Computed values

At the DFT (LDA) level, the (11-20) surface plane of Ti2TaW3 in P3m1 (6.7 Å slab) shows a near-Fermi-level density of states (DOS, window half-width ≈ 0.2 eV) of 1.292 states/eV per atom.

According to SCAN, L21 Ni2MnSi has a near-Fermi-level density of states (DOS, window half-width ≈ 0.4 eV) of 0.554 states/eV per atom, a spin polarisation near the Fermi level of -28.90 % and a highest spin magnetic moment among all atomic sites of 3.651 Bohr magnetons.

At the PET-OMAD-S (machine-learned potential) level, Sn4GeC3 in P-43m shows a V/N of 18.7 Å³ per atom.

At the DFT-PBE level, β-gallium oxide shows a formation energy from the elements of -1.82 eV/atom. Measurements on it find a formation enthalpy of -1089 kJ/mol, or -2.257 eV/atom (298.15 K).